First-principles data

Compound; Case; Method; Remark; Initial-state zinc 1s core-electron binding energy minus its mean value in the film without defects [eV]; Initial-state contribution to the Zn 1s binding energy shift, referenced to the same atom with no defect present [eV]
amorphous InGaZnO4 of low density (4.75 g/cm³); "Zn atom (bonded to 4 O; 2.89 Å from the defect) at interstitial H (charge -1; as a hydroxyl; nearest metals Zn at 2.3 Å, In at 2.6 Å, In at 2.7 Å, In at 2.8 Å and Ga at 2.9 Å)"; r2SCAN; "not checked against measurements; a learned potential made the glass; metals trap two of the electrons, and in HSE06 such forms are almost never as stable as charge +1; includes a lasting rearrangement of the glass; without the cell's charged background, about 0.2 eV higher per unit of positive charge; with the core hole its sign may differ"; -0.15; 0.09